At the r2SCAN+rVV10 with HSE06 band edges level, Pm-3m SrTl(110) on P63/mmc SrAgP(10-10) (remark: this method failed a lab check: a barrier's change between two metals on one substrate) shows an n-type Schottky barrier height of 0.79 eV and a p-type Schottky barrier height of 0.15 eV.